First-principles data

Calculations on Sc5IrBi2 in Pnma with r²SCAN yield a density of electronic states at εF of 0.64 per eV per atom. With r²SCAN, we obtain for LaRu2B2 in I4/mmm a density of electronic states at εF of 0.42 per eV per atom. With r²SCAN, we obtain for Ca2NiRh2 in Immm a density of electronic states at εF of 0.53 per eV per atom. Calculations on W2Mo13 in P-1 with r²SCAN yield a density of electronic states at εF of 0.52 per eV per atom. With r²SCAN, we obtain for AuInAs2 in P2/m a density of electronic states at εF of 0.38 per eV per atom. Calculations on Hf2V3W in R-3m with r²SCAN yield a density of electronic states at εF of 1.49 per eV per atom. Calculations on PdCrO4 in I41md with r²SCAN yield a density of electronic states at εF of 0.20 per eV per atom. Calculations on Sc3Pt5 in Cmmm with r²SCAN yield a density of electronic states at εF of 0.45 per eV per atom. Calculations on CaScMg in P4/nmm with r²SCAN yield a density of electronic states at εF of 0.59 per eV per atom. With r²SCAN, we obtain for Ti3FeCu2Al3 in P-62m a density of electronic states at εF of 0.53 per eV per atom. With r²SCAN+rVV10, we obtain for Tl2InPaSe4 in P2/m a density of electronic states at εF of 0.40 per eV per atom. With r²SCAN, we obtain for La2HfCo in Pnma a density of electronic states at εF of 1.08 per eV per atom.